Calculated properties

| compound | space group | case | functional | remark | mode-averaged phonon scattering rate at 0.5 THz due solely to defect-induced mass disorder [ns⁻¹] | mode-averaged phonon scattering rate at 1 THz due solely to defect-induced mass disorder [ns⁻¹] | mode-averaged phonon scattering rate at 1.5 THz due solely to defect-induced mass disorder [ns⁻¹] | mode-averaged phonon scattering rate at 2 THz due solely to defect-induced mass disorder [ns⁻¹] | mode-averaged phonon scattering rate at 3 THz due solely to defect-induced mass disorder [ns⁻¹] | mode-averaged phonon scattering rate at 4 THz due solely to defect-induced mass disorder [ns⁻¹] |
|---|---|---|---|---|---|---|---|---|---|---|
| ZnInGaO4 | R3m | manganese atom occupying a zinc lattice site (Mn_Zn), ordered cell, 1 × 10²⁰ defects per cm³, each with charge +1 and 4 unpaired electrons, no phonon scattering by free carriers | r2SCAN + T-matrix and Boltzmann transport | this method missed its lab check on dopants that give free carriers; leaves out scattering by the defect's spin or reorientation; the real, disordered material conducts heat much less well | 0.00014 | 0.0024 | 0.014 | 0.056 | 0.71 | 2.7 |